Within optB88-vdW//rev-vdW-DF2, the reaction IrCl(CO)3(g) + 1/2 [AlI3]2(g) → Ir(s) + AlClI2(g) + 3 CO(g) + 1/2 I2(g) (remark: this method missed its lab check, putting depositions too far uphill) is found to have a ΔE_rxn (electronic) of 2.37 eV, a reaction free energy ΔG(T = 200 °C, pi = 1 bar for each gas) of 0.16 eV, a reaction free energy ΔG(T = 300 °C, pi = 1 bar for each gas) of -0.26 eV and a reaction free energy ΔG(T = 400 °C, pi = 1 bar for each gas) of -0.68 eV.
Within optB88-vdW//rev-vdW-DF2, the reaction 3 Mo(CO)6(g) + SiH4(g) → Mo3Si(s) + 18 CO(g) + 2 H2(g) (remark: this method missed its lab check, putting depositions too far uphill) is found to have a ΔE_rxn (electronic) of 14.00 eV, a reaction free energy ΔG(T = 200 °C, pi = 1 bar for each gas) of 2.23 eV, a reaction free energy ΔG(T = 300 °C, pi = 1 bar for each gas) of -0.01 eV and a reaction free energy ΔG(T = 400 °C, pi = 1 bar for each gas) of -2.21 eV.